DFT results

Within r2SCAN, cubic B6Ni21U2 (Fm-3m) is found to have an electrons per atom (filled shells, B 2p) of 2.8 and a band centre from the Fermi level (filled shells, B 2p) of -4.76 eV.
Within r2SCAN, ThIrIn5 (P4/mmm) is found to have a reflectance (450 nm) of 54 %, a reflectance (550 nm) of 53 %, a reflectance (633 nm) of 56 % and a reflectance (650 nm) of 55 %.
Within r²SCAN+rVV10, tetragonal La2RaS5Zn (I4/mcm) is found to have a mean Bader basin volume (Ra) of 29.3 Å³, a mean Bader basin volume (La) of 20.3 Å³, a mean Bader basin volume (Zn) of 12.5 Å³ and a mean Bader basin volume (S) of 27.5 Å³.
Within r2SCAN, monoclinic Ag2F4K (C2/c) is found to have a largest spin moment within a sphere of 0.49 μB and a best other order less best altermagnet of -11 meV per magnetic atom.
triclinic AlCu5Pd4 (P-1) was studied in r2SCAN, where its bulk modulus equals 171 GPa.
trigonal Ti3Zn8Zr (P3m1) was studied in r2SCAN, where its mean Bader charge (Zr) equals 1.23 e, its mean Bader charge (Ti) equals 1.07 e and its mean Bader charge (Zn) equals -0.56 e.
La2Al3Sn3 (Pmmm) was studied in r2SCAN, where its states at the Fermi level per eV per atom of its element (La 5d) equals 0.50, its states at the Fermi level per eV per atom of its element (La 4f) equals 0.16, its states at the Fermi level per eV per atom of its element (Al 3p) equals 0.34, its states at the Fermi level per eV per atom of its element (Sn 5s) equals 0.080 and its states at the Fermi level per eV per atom of its element (Sn 5p) equals 0.44.
hexagonal Al5GeSr5 (P-6m2) was studied in r2SCAN, where its mean Bader basin volume (Sr) equals 22.2 Å³, its mean Bader basin volume (Al) equals 28.3 Å³ and its mean Bader basin volume (Ge) equals 55.5 Å³.
TaCrSi (P-62m) was studied in r2SCAN, where its energy of formation equals -0.44 eV per atom.
Within r2SCAN, tetragonal Al4HfNi2Zn (I4/mmm) is found to have a resistivity times mean free path along worst axis of 22.5 ×10⁻¹⁶ Ω m².
Within r2SCAN, hexagonal AlAuCuMg3Y3 (P-6) is found to have a bulk modulus of 66 GPa.
Within r²SCAN+rVV10, monoclinic C6H18Cl4N2Pt (P21/c) is found to have a bulk over shear modulus of 1.69, a longitudinal sound speed of 3.06 km/s, a transverse sound speed of 1.76 km/s, a mean sound speed of 1.95 km/s, a Debye temperature of 269 K and a minimum lattice thermal conductivity of 0.79 W/(m K).
rhombohedral F12NiRh3Tl2 (R-3m) was studied in r²SCAN+U, where its energy of formation equals -1.88 eV per atom.
Within r2SCAN, ThCu2Sn2 (P4/nmm) is found to have a resistivity times mean free path along worst axis of 82.9 ×10⁻¹⁶ Ω m².
Within r2SCAN, La2MgRh4Si3 (P-4m2) is found to have an interband ε2 (0.5 eV) of 53, an interband ε2 (0.75 eV) of 38, an interband ε2 (1 eV) of 33, an interband ε2 (1.25 eV) of 28, an interband ε2 (1.5 eV) of 18 and an interband ε2 (2 eV) of 17.
Yb2MgSi2 (P4/mbm) was studied in r2SCAN, where its net moment equals 0.00 μB per atom.
orthorhombic Cu2Se2SiTe2Zn (Fmm2) was studied in HSE06, where its computed band gap equals 0.92 eV.
Within r2SCAN, La2EuRhPt2Pb3 (Amm2) is found to have a quadrupole coupling size (Eu) of 64.8 MHz, a highest NQR line (Eu) of 19.4 MHz, a field gradient Vzz (Rh) of 7.27 ×10²¹ V/m² and a field gradient's asymmetry (Rh) of 0.17.
SrCaMn2O6 (Pmc21) was studied in r²SCAN+U, where its electron density of states mass equals 3.2 m_e, its effective density of conduction states at 300 K equals 1.5e+20 per cm³, its distance to the next conduction band of its spin equals 0.00 eV, its hole mass equals 2.9 m_e, its hole density of states mass equals 5.6 m_e and its effective density of valence states at 300 K equals 3.4e+20 per cm³.
monoclinic Mg2Pd2ScZn2 (C2/m) was studied in r2SCAN, where its resistivity times mean free path along worst axis equals 12.2 ×10⁻¹⁶ Ω m².
Within r2SCAN, tetragonal AgPPt5 (P4/mmm) is found to have a resistivity times mean free path along worst axis of 9.41 ×10⁻¹⁶ Ω m².
orthorhombic BrCl5CrCs2 (Fmm2) was studied in r²SCAN+U+rVV10, where its site moments (Cr) equals 2.44 μB and its site moments (Br) equals -0.23 μB.
Within r²SCAN+rVV10, monoclinic As4Ba3Cd2 (C2/m) is found to have an energy of formation of -1.06 eV per atom.
Within r2SCAN, orthorhombic AlGa2Sc6 (Immm) is found to have a volume of 21.6 Å³ per atom.